Calculated properties

Formula, Case, Theory, Remark, Al–O distance (attacked atom to leaving atom) [Å], Al···S separation of the attacked centre and the guest molecule's S [Å], Distance between the S of the molecule and the transferred H [Å], Distance d(O–H) between the leaving and transferred atoms [Å]
amorphous-phase LaAlO3, "reaction Al-O + H2S → Al-SH + H-O of one molecule with one Al-O bond, at one 1.73 Å bond picked for a low transition state, with the attacked Al bonded to 4 O, and the leaving O to 2 Al and 1 La at angles of 114° and 138° to the bond, in the product", r2SCAN+rVV10, a learned potential made the glass; other bonds change too; the attacked bond doesn't fully break, 1.92, 2.71, 3.88, 1.00